Simulation summary

- wurtzite ZnTe (P63mc), Ag replacing Zn (AgZn), 1 in 18: r2SCAN meta-GGA energy of substitution 1.44 eV
- Pd3In (Pm-3m), (311) surface, 4.8 Å film: DFT (PBEsol) density of states within about 0.2 eV of the Fermi energy 0.658 states/eV per atom
- Ag2Sn3GeTe6 (P-1): vdW-DF-cx density of states within about 0.4 eV of the Fermi energy 0.360 states/eV per atom
- (100)-oriented La3Ni2Ge2 surface (Immm), 8.5 Å film: SevenNet-l3i5 (machine-learned potential) specific surface energy 0.86 J m-2
- RhCu2Al4 (Cmmm), Fe replacing Cu (FeCu), 1 in 8: SOGGA density of states within about 0.4 eV of the Fermi energy 0.305 states/eV per atom, electron spin polarization in an energy window around EF -0.96 %
- TiNbWN3 (P3m1), neutral N vacancy (VN) (next to 3 Nb and 3 Ti), 24-atom cell: DFT (PBEsol) density of states within about 0.4 eV of the Fermi energy 0.410 states/eV per atom
- ScZrZn3, slab cut parallel to the (010) plane, about 13 Å thick (on the ordered crystal's own axes), with Er for the outermost Sc: DFT (PBEsol) net spin moment 0.50 μ_B/atom
- WMoSSe3 (P2/m): r2SCAN+rVV10 direction-averaged hole mass mh (harmonic mean) 0.937 mₑ
- (001)-oriented RhPSe surface (P213), 11.6 Å film: HSE12 theoretical smallest direct gap 0.982 eV
- Mn2SCl2 (C2/m), neutral antisite S on the Mn sublattice (SMn), 30-atom cell, from the pure elements: rVV10 ΔEf 2.01 eV
- ordered Ga0.5Al0.5Sb (C222), neutral Sb vacancy (VSb) (site 1 of 2), 24-atom cell, from the pure elements: DFT (PBEsol) ΔEf 3.02 eV
- FePt8 (I4/mmm): MACE-MPA-0 (machine-learned potential) C44 96.77 GPa, Poisson's ratio (Voigt–Reuss–Hill average) 0.368, speed of sound (longitudinal, polycrystalline) 4.245 km s⁻¹, polycrystalline shear wave velocity 1.941 km s⁻¹, elastic-constant Debye temperature TD 262.2 K